Q: What does DFT-r2SCAN give for the (112) face of MgRhSi (space group Pnma)?
A: The work function Φ is 4.25 eV.

Task: estimate the r2SCAN+rVV10 result for NbCu (space group Pmmn).
Answer: ΔHf 0.12 eV per atom